At the LDA level, tetragonal Ac5BiS4 [I4/m, no. 87] shows a depth of absorption at 30.4 nm by TDDFT of 69.0 nm, a depth of absorption at 58.4 nm by TDDFT of 8.3 nm, a reflectance at 30.4 nm by TDDFT of 0.41 %, a reflectance at 58.4 nm by TDDFT of 7.8 % and a depth of absorption at 30.4 nm over that at 58.4 nm of 8.3. According to r²SCAN, rhombohedral TmCuO3 [R3c, no. 161] has a density of 8.71 g/cm³ and an energy above competing phases of 94 meV/atom. At the r²SCAN level, KNaCa2(BO3)2 [P-6] shows a volume of 13.1 Å³ per atom. According to DD-r2SCANH with spin-orbit coupling, CsBOS [R3m] has a theoretical band gap of 4.71 eV.